{"compound": "monolayer boron phosphide on a polar monolayer of α-In2Se3-type Ga2Se3", "system": "2×2 on √3×√3 cells, rotated by 30°, the polar layer strained to fit, the polar layer's dipole away from boron phosphide, which lies on its sixfold side", "method": "HSE06 on r2SCAN+rVV10 geometries", "remark": "not checked against measurements", "valence band offset (boron phosphide's edge minus the polar layer's) [eV]": 0.805, "valence band edge of boron phosphide relative to the vacuum below the polar layer [eV]": -4.252, "conduction band offset (boron phosphide's edge minus the polar layer's) [eV]": 0.882, "conduction band edge of boron phosphide relative to the vacuum below the polar layer [eV]": -2.338}